First-principles data

Q: What does r²SCAN give for amorphous Zn54Sn25Ga21 oxide (remark: a learned potential made the glass)?
A: The static dielectric constant is 14.0.